DFT results

monoclinic HfO2(010) sandwiched between W(110) electrodes with 5.6 additional O atoms/nm², model's only W atom bonded to seven W and two O in the electrode in a stack
functional: PBEsol on r²SCAN geometries
remark: atoms' shifts narrowly missed their lab check; one small model of the interface
initial-state W 4f binding-energy shift (relative to the mean line inside the electrode): 0.40 eV